Compound & Space group & System & Method & Result \\
\hline
BaH4O2Br2 & C2/c & N substituting for O, 1 in 16 & DFT-HSE06 & lattice constant a 10.54 Å; lattice constant b 7.248 Å; lattice constant c 8.424 Å; mean distance from the doped site to its 2 nearest neighbours 1.026 Å; change in volume per atom 0.389 % \\
Sc5In3N8 & Pmmm & - & DFT-r2SCAN & lattice constant a 3.225 Å; lattice constant b 6.430 Å; lattice constant c 9.164 Å \\